a learned potential, in random cells that it relaxed and DFT didn't predicts that NbSiAs (P4/nmm) (pair: As Si) has an energy of atomic ordering from a machine-learning force field (MLFF) of 191 meV atom⁻¹.
a learned potential, in random cells that it relaxed and DFT didn't gives Re3BeAlSi4 (Imm2) (pair: Be Si) an energy of atomic ordering from a machine-learning force field (MLFF) of 2 meV atom⁻¹.
a learned potential, in random cells that it relaxed and DFT didn't gives NiCu2Zn (P4/mmm) (pair: Cu Ni) an energy of atomic ordering from a machine-learning force field (MLFF) of 14 meV atom⁻¹.
a learned potential, in random cells that it relaxed and DFT didn't predicts that Zr3Nb6Ge2C7 (R-3m) (pair: Nb Zr) has an energy of atomic ordering from a machine-learning force field (MLFF) of 10 meV atom⁻¹.